Simulation summary

CrHgF5 (C2/c, monoclinic) / r2SCAN+U / m_h* (3° from a) 22 m_e / hole effective mass along the b axis 35 m_e
MoW5V6 (Immm, orthorhombic) / r2SCAN / second-order elastic constant C11 333 GPa / second-order elastic constant C12 187 GPa / second-order elastic constant C13 244 GPa / second-order elastic constant C22 393 GPa / second-order elastic constant C23 186 GPa / second-order elastic constant C33 331 GPa